| Compound | Case | Functional | Remark | Standard Gibbs energy change at 25 °C [kJ/mol] |
|---|---|---|---|---|
| aqueous conversion of [MoO2(HPO4)(OH)(H2O)2]⁻ (octahedral, singlet, ligand bound by 1 phosphoryl O, protonated at phosphoryl O) to [MoO2(HPO4)(OH)(H2O)]⁻ (octahedral, singlet, ligand bound by 2 phosphoryl O, protonated at phosphoryl O) | balanced by liquid water; ligand, in any protonation state: phosphate | ωB97M-V/SMD//B3LYP-D4 with 12 explicit outer waters and a learned potential's vibrations | not checked against measurements; unsure by about 10 kJ/mol | 14.0 |